Computed values

Mg₃Cu₂In [P4/mmm, tetragonal], -0.75% (001) biaxial strain | PET-MAD-S 1.6 (machine-learned potential) (remark: without LO-TO splitting) | highest zone-center phonon 279 cm⁻¹